First-principles data

Formula	Symmetry	Theory	Result
B5AsN4	P-3m1	r2SCAN+rVV10	total magnetic moment per atom 0.00 μB/atom
BeSi2Sb2	F222	r2SCAN+rVV10	V/N 23.3 Å³ per atom